First-principles data

1. amorphous Sb40S37Se23: r²SCAN (remark: a learned potential made the glass) low-frequency dielectric constant 24.2
2. a-Fe0.65Hf0.2Co0.09Si0.06: r²SCAN (remark: a learned potential made the glass) mass per unit volume 9.603 g/cc, mean coordination number ⟨r⟩ 12.4, bond length (mean) 2.684 Å, formation energy -0.0418 eV per atom